| formula | space group | system | method | result |
|---|---|---|---|---|
| Zn₄KP₃ | R3̄m, rhombohedral | valence-band holes | HSE06+SOC | Seebeck coefficient at 300 K (doping 1e+18 per cm³) 497 μV/K; Seebeck coefficient at 300 K (doping 1e+19 per cm³) 305 μV/K; Seebeck coefficient at 300 K (doping 1e+20 per cm³) 136 μV/K; Seebeck coefficient at 300 K (doping 1e+21 per cm³) 19 μV/K |
| α-titanium nitride iodide | - | valence-band holes | HSE06+SOC | Seebeck coefficient at 300 K (doping 1e+18 per cm³) 380 μV/K; Seebeck coefficient at 300 K (doping 1e+19 per cm³) 193 μV/K; Seebeck coefficient at 300 K (doping 1e+20 per cm³) 70 μV/K; Seebeck coefficient at 300 K (doping 1e+21 per cm³) 54 μV/K |
| rubidium hexachlorostannate (Rb₂SnCl₆) | Fm3̄m, cubic | electron carriers | HSE06+SOC | Seebeck coefficient at 300 K (doping 1e+18 per cm³) -396 μV/K; Seebeck coefficient at 300 K (doping 1e+19 per cm³) -206 μV/K; Seebeck coefficient at 300 K (doping 1e+20 per cm³) -66 μV/K |
| KCdCl3 | Pnma | electrons | HSE06+SOC | Seebeck coefficient at 300 K (doping 1e+18 per cm³) -382 μV/K; Seebeck coefficient at 300 K (doping 1e+19 per cm³) -193 μV/K; Seebeck coefficient at 300 K (doping 1e+20 per cm³) -60 μV/K |